Computed values

At the SCAN+rVV10 level, monoclinic CuBaBSe₃ (001) (C2/m) (7.1 Å thick film) shows an ionization potential of 4.40 eV. At the vdW-DF2 level, monoclinic AlGa₂InO₆ (001) (C2/c) (10.4 Å thick film) shows an ionization potential of 7.05 eV.